DFT results

1. wolframite-type MgWO4 in P2/c, +1.5% uniaxial strain along [100], other dimensions held: PBE0@PBE calculated min. direct gap 5.939 eV; vs measured: unstrained MgWO4 (wolframite, P2/c): band gap = 4.06 eV (direct, optical absorption)
2. Sr4Sb2Se in I4/mmm: HSE06 hybrid DFT calculated min. direct gap 1.171 eV, hole effective mass (harmonic mean over directions) 0.305 mₑ
3. Cd₃Pb₂Se₄Te in R3m: HISS+SOC calculated min. direct gap 0.791 eV, hole effective mass (harmonic mean over directions) 0.300 mₑ
4. Pb8S5Se3 in C2/m, C2/m order with 38% unlike pairs: HSE06 hybrid DFT calculated min. direct gap 0.840 eV